Calculations on an isolated pair of neutral Kr and Hg atoms (lowest electronic state found, the interaction energy over the bare nuclei's repulsion) with scalar-relativistic r²SCAN (remark: not checked against measurements) yield a screening function χ at an internuclear separation of 1.4 Å of 0.00164, a screening function χ at an internuclear separation of 1.5 Å of 0.00121, a screening function χ at an internuclear separation of 1.6 Å of 0.000897, a screening function χ at an internuclear separation of 1.8 Å of 0.000503, a screening function χ at an internuclear separation of 2 Å of 0.000290 and a screening function χ at an internuclear separation of 2.2 Å of 0.000169. With rev-vdW-DF2//r²SCAN+rVV10, we obtain for the reaction Al(CH3)3(g) → Al(CH3)2* + CH3* (dissociative adsorption; Al(CH3)2 goes to the P atom and CH3 to the In atom) at the two atoms of one dimer (bare In and bare P) on clean (2×4)-reconstructed (001) surface of InP with mixed dimers (2.77 nm² cell) (remark: r2SCAN+rVV10 missed its lab check on barriers) an activation energy from the adsorbed state of 0.04 eV, a ΔE_TS with reactants at infinite separation as reference of -0.85 eV and a reverse activation barrier E_a(rev) of 0.04 eV. With r2SCAN meta-GGA, we obtain for Co at the Σ7 (0001) twist grain boundary in hcp Ru (one solute atom per 1.33 nm²) (remark: only its sign was checked against measurements) a change in Griffith work of interfacial separation per solute atom (Rice-Wang, negative if embrittling), solute at the energetically preferred site on either fracture surface of -0.08 eV and a solute-induced change in work of separation, with the solute at its most stable site on either fracture surface of -0.01 J m⁻². Calculations on gaseous AsCl2(NEtMe) (name: dichloro(ethylmethylamino)arsine) with binary-encounter-Bethe (BEB) theory on Hartree-Fock orbitals with an ωB97M-V threshold (remark: not checked against measurements) yield a total electron-impact ionization cross section at 70 eV of 19.4 Å², a total electron-impact ionization cross section at 100 eV of 18.8 Å², a total electron-impact ionization cross section at 200 eV of 14.8 Å², a total electron-impact ionization cross section at 500 eV of 8.54 Å² and a total electron-impact ionization cross section at 1000 eV of 5.15 Å². With HSE06 hybrid DFT, we obtain for Ge on Si's site next to Ge on Si's site in alpha-quartz SiO2 (P3221) (charge -1, spin 1/2, about C1 symmetry) (remark: this charge is never the stable one) a sum of Ge atomic spin populations of 0.43 electrons, a sum of O atomic spin populations of 0.55 electrons and a sum of Si atomic spin populations of 0.01 electrons. With LAK on r²SCAN geometries, we obtain for an In atom (bonded to 6 O at 2.10 to 2.37 Å) in InGaZnO₄ quenched into the amorphous state at 3 K ps⁻¹ (defect-free, quenched sample 3) (remark: such values missed their lab check, which had only other elements; a learned potential made the glass) an indium-115 quadrupolar coupling C_Q of 174 MHz. Calculations on the gas-phase dissociative electron attachment e⁻ + Nb(NEt2) → Nb⁻ + NEt2 with CCSD(T)//ωB97X-D3(BJ) (remark: not checked against measurements; an atom's spin-orbit lowering may be too small) yield a thermochemical threshold at 0 K of 2.70 eV. Calculations on the gas-phase protolysis HfF4 + N2H4 → Hf(NH2NH)F3 + HF with collision-limit rate theory on ωB97M-V//ωB97X-D3(BJ) (remark: this method missed its lab check on rates; no saddle was found, and the real rate may be far lower; a second search found a slower path, over a saddle) yield a log10 P_rxn per collision (upper limit, 100 °C, high-P limit) of -8.5, a log10 P_rxn per collision (upper limit, 200 °C, high-P limit) of -6.8, a log10 P_rxn per collision (upper limit, 300 °C, high-P limit) of -5.6 and a log10 P_rxn per collision (upper limit, 400 °C, high-P limit) of -4.8. Calculations on the Si vacancy at the Si core of the Frank partial of vacancy type in SiC (P6₃mc) (4H polytype, Burgers vector 1/4[0001], line along ⟨11-20⟩, fault plane (0001), lowest core structure found, one defect per 12.3 Å of line) with dielectric-dependent r²SCAN hybrid on r²SCAN geometries (remark: the same calculation in r2SCAN missed its lab check in Si; a neighbour fills the vacancy at the core or in the bulk) yield a binding energy to the dislocation in charge state +1 (positive = attractive) of 3.73 eV. With PBEsol ΔSCF on r²SCAN+rVV10 geometries, we obtain for an F atom (bonded to B, and to Al of the surface) of intact adsorbed BF3 on clean (0001)-oriented α-Al₂O₃ surface (coverage 0.73 per nm²) (remark: not checked against measurements; partly dissociated, with a bond stretched by over 18%) a F 1s BE shift (reference: F attached to B in BF₃ vapor) of -2.84 eV. With B2GP-PLYP-D3(BJ)//ωB97X-D3(BJ), we obtain for the gas-phase dissociation Hf(CH2SiMe3)Cl3 → HfCl3 + CH2SiMe3 (remark: not checked against measurements) a dissociation energy at 0 K of 3.62 eV. With optB88-vdW//rev-vdW-DF2, we obtain for iPr-amd adsorbed on Al-terminated θ-CuAl2(001) (iPr-amd: N,N'-diisopropylacetamidinate) (remark: the same calculation in rev-vdW-DF2 missed its lab check) a ΔE_f (vs. CH₄(g), NH₃(g), H₂(g)) of 4.51 eV. Calculations on the gas-phase ligand exchange YCl3 + BH3 → YHCl2 + BH2Cl with PBE0-D3(BJ)//ωB97X-D3(BJ) (remark: not checked against measurements) yield a ΔH_r(T = 298 K) of 129.5 kJ mol⁻¹. With GGA-PBEsol, we obtain for chemical (antisite) disorder in Al₆Re (Cmcm) (long-range order parameter 0.75, where 1 is ordered and 0 random) (remark: the perfect host distorts too) a minimum Re–Re nearest-neighbor distance of 2.49 angstrom, a d_min(Re–Al) of 2.47 angstrom and a minimum Al–Al nearest-neighbor distance of 2.48 angstrom. With r2SCAN meta-GGA, we obtain for a Ga atom (bonded to 4 O; 3.93 Å from the defect) at interstitial H (charge +1; as a hydroxyl; nearest metals Ga at 2.5 Å, Zn at 2.6 Å, In at 2.8 Å, In at 2.8 Å and In at 3.0 Å) in amorphous mixed oxide of indium, gallium and zinc in the atomic proportions 2:2:1 (remark: such values missed their lab check; a learned potential made the glass) a nuclear quadrupole coupling constant C_Q of ⁷¹Ga of -14.5 MHz and a quadrupole asymmetry parameter η of 0.71. With r2SCAN meta-GGA, we obtain for the Σ51 (1 1 10)[1-10] symmetric tilt grain boundary in bcc Nb (remark: not checked against measurements) a work of separation (W_sep) of 4.24 J m⁻². With r²SCAN+rVV10, we obtain for the reaction GeH4(g) → GeH3* + H* (dissociative adsorption) at the two atoms of one dimer (bare Si and bare Si) on clean Si₀.₅Ge₀.₅(001) surface with (2×1) periodicity (2.46 nm² cell) (remark: one random arrangement of the alloy) a d(Ge-Si) of the new bond, product of 2.37 angstrom and a d(H-Si) of the new bond, product of 1.49 angstrom. With PBE0-D3(BJ), we obtain for gaseous LaCl2(OtBu) a r(La-Cl) between the central atom and the ligand of 2.615 angstrom, a r(La-O) between the central atom and the ligand of 2.069 angstrom, an IAO atomic charge at the La center of 1.21 e and a QTAIM charge on the central La of 2.12 e. With r²SCAN on r²SCAN+rVV10 geometries, we obtain for a C atom (in C8H21HfN2O; bonded to 2 H, N and C; one of 4 alike) of the adsorbed product of the step O-Hf(NEt2)3* + H2O → O-Hf(NEt2)2(OH)* + HNEt2 (earlier: Hf(NEt2)4 binds at O-H and loses NEt2 as HNEt2) on hydroxylated monoclinic HfO₂(-111) surface (2.3 terminal OH/nm², 2.3 bridging OH/nm²) (coverage 0.76 per nm²) (remark: the product may have lower forms) a net Bader charge of the carbon atom in the ground state of 0.43 e, a Q_Bader of C (final state, incl. core-hole charge) of -0.72 e, a Bader electrons gained by the adsorbate upon core-hole creation (overestimates the charge transfer) of 0.14 and a difference between the highest and lowest initial-state C 1s shifts of like atoms of 0.39 eV. Calculations on a free-standing (100) film of 3 cation layers cut from cubic (fluorite, Fm-3m) CeO2 (bare) with r²SCAN on r²SCAN+rVV10 geometries (remark: not checked against measurements) yield a surface formation energy (mean of both faces) of 1.60 J m⁻², an energy relative to the bulk cubic (fluorite, Fm-3m) phase of 977.6 meV per cation and a magnitude of the vacuum-level step across the film of 0.00 eV. Calculations on C on Si's site next to interstitial C in diamond cubic Si (Fd-3m) (charge -1, spin 1/2, about C2v symmetry, nucleus: Si with 1 C at 1.85 Å and 3 Si at 2.34 to 2.43 Å, 2.77 Å from the atom with the most spin, mean of 2 alike) with DD-PBE0 on HSE06 geometries (remark: the isotropic part lacks core polarization) yield an isotropic hyperfine constant a(²⁹Si) of -120 MHz and an axial spin-dipolar term b of the ²⁹Si A-tensor (A∥ = a_iso + 2b) of -5.27 MHz. Calculations on the aqueous cleavage of the Hf-O bond of HfF3-OSi(OH)3 (a cluster model of a silicate of Hf) by HF2⁻ (3 further explicit waters, etchant at 1 mol/L, a path on which the metal first binds the new group) with PBE0-D3(BJ)/SMD//B3LYP-D4 (remark: this method missed its lab check; includes the metal's uptake of water; the metal may hold too few waters; forms with a further bridge, which can be much lower, were left out) yield a Gibbs free energy of the reactant complex relative to the separated reactants at 25 °C of -88.3 kJ mol⁻¹, a G(TS1) − G(separated reactants) for Hf–F formation at 25 °C of -45.4 kJ mol⁻¹, a relative free energy ΔG of IM1 at 25 °C (bond still intact, new ligand other than water at the metal centre, separated reactants taken as zero) of -105.2 kJ mol⁻¹, a ΔG(separated reactants → TS2) at 25 °C (H transfer) of -96.6 kJ mol⁻¹, a ΔG(separated reactants → Int2) at 25 °C, with the bond still intact and a new ligand other than water on the metal of -94.3 kJ mol⁻¹ and a G_rel of the 3rd TS (Hf-O bond-breaking step, T = 25 °C, zero at isolated reactants) of -56.1 kJ mol⁻¹. With r²SCAN+rVV10, we obtain for polar orthorhombic (Pca21) ZrO2 with Sc on 3.12% of the cation sites and F on 1.56% of the anion sites (stress-free, one quasi-random Zr31ScO63F cell, uniform polarization reversal with the polar and spacer layers swapping roles) a mean anion–cation relative displacement of 0.570 angstrom and a mean effective charge of an anion over its switching displacement of -1.95 e. With rev-vdW-DF2, we obtain for the band of the bend of GeH bonded to three Ge (6 modes per cell) at the reacting site after the step O-H* + HfCl4 → O-HfCl3* + HCl on Ge(100)-2×1 saturated with one OH and one H per dimer (OH groups aligned on one side of the row) (1.3 nm² cell) (remark: not checked against measurements; the product may have lower forms) an integrated IR absorption intensity per cell, polarised along the surface normal of 2.0 km/mol. With r²SCAN on r²SCAN+rVV10 geometries, we obtain for an F atom (bonded to Zr of the surface; accepting an H bond from O; one of 2 alike) of reacted ClF3 (split into ClF (on O) and 2 × F (on Zr)) on hydroxylated monoclinic ZrO2(-111), with 4.5 bridging OH per nm² (coverage 0.75 per nm²) (remark: other products may be lower) a net Bader charge of the fluorine atom in the ground state of -0.74 e, a Q_Bader of F (final state, incl. core-hole charge) of 0.00 e, a Bader electrons gained by the adsorbate upon core-hole creation (overestimates the charge transfer) of 0.22 and a difference between the highest and lowest initial-state F 1s shifts of like atoms of 0.07 eV. Calculations on the reaction Sc(CH3NC(CH3)NCH2)* → Sc* + CH3NC(CH3)NCH2* on Sc/Si-terminated ScSi(010) (axes c < a < b) with rev-vdW-DF2 (remark: this method puts whole depositions too far uphill; the program warned about an electronic state) yield a ΔE of reaction with adsorbates at infinite separation of 1.33 eV. With HSE06 hybrid DFT, we obtain for AgAuZn2 (Fm-3m) (remark: not checked against measurements) a ρ₀ × λ, isotropic constant electron mean free path of 8.49 ×10⁻¹⁶ Ω m². Calculations on Pca2₁ Hf₀.₅Zr₀.₅O₂ with 3.12% Sr on cation sites, compensated by vacancies on 1.56% of O sites ((001) film at +2% biaxial strain, one quasi-random Zr16Hf15SrO63 cell) with r2SCAN meta-GGA (remark: not checked against measurements) yield a ⟨ε^S⟩, static relative permittivity of 26.9, a low-frequency dielectric constant along the growth direction at constant strain of 28.4, a ⟨ε_∞⟩ of 4.80, an ε_11^S (static, a = long axis) of 22.0, a static dielectric constant along b at fixed strain of 30.4 and an ε_c at fixed strain (static, polar axis) of 28.4. With transition-state theory on optB88-vdW//r²SCAN+rVV10, we obtain for the reaction [CH3S]* + Ru(tmm)(CO)3 → [CH3S]Ru(tmm)(CO)2* + CO (Ru(tmm)(CO)3 = tricarbonyl(trimethylenemethane)ruthenium) at a full inhibitor layer of methanethiol (bound by MeSH → CH3S* + ½ H2; 6.2 per nm²) on clean (100) surface of TiN (1.78 nm² cell, gas at 10 Pa) (remark: not checked against measurements; an unconfirmed saddle; with estimated vibrations) an Arrhenius activation energy for reaction from the adsorbed state (250 °C) of 1.76 eV, a lg(k/s⁻¹) for the reaction starting from the adsorbed state, 250 °C of -5.7 and a log10 of the reaction probability per impingement at T = 250 °C of -18.9. Calculations on the reaction CoCl2* → CoCl* + Cl* on Co/Si-terminated CoSi(100) with harmonic transition-state theory on RPBE//rev-vdW-DF2 yield a log10(k_1/s⁻¹), forward step, T = 200 °C of 7.6, a log10(k_1/s⁻¹), forward step, T = 300 °C of 8.5, a log10(k_1/s⁻¹), forward step, T = 400 °C of 9.2, a log10 of the reverse rate coefficient in s⁻¹ per surface site at 300 °C, for unit coverages of the reacting species of 10.6 and a log10 of the reaction probability per gas-surface collision at 300 °C of 0.0. With detailed balance with unit sticking on optB88-vdW//rev-vdW-DF2, we obtain for SiO adsorbed on Si-terminated NiSi2(111) (remark: the same calculation in rev-vdW-DF2 missed its lab check on binding energies) a base-10 logarithm of the desorption rate constant in s⁻¹ at 200 °C of -9.6, a base-10 logarithm of the desorption rate constant in s⁻¹ at 300 °C of -5.0 and a base-10 logarithm of the desorption rate constant in s⁻¹ at 400 °C of -1.9. With scalar-relativistic r²SCAN, we obtain for a free pair of neutral oxygen and nickel atoms (lowest electronic state found, positive if the Ni end is positive) a dipole moment function μ(R) at R = 0.9 Å of -2.11 D, a dipole moment function μ(R) at R = 1 Å of -1.00 D, a dipole moment function μ(R) at R = 1.1 Å of 0.17 D, a dipole moment function μ(R) at R = 1.2 Å of 1.26 D, a dipole moment function μ(R) at R = 1.3 Å of 2.21 D and a dipole moment function μ(R) at R = 1.4 Å of 3.01 D.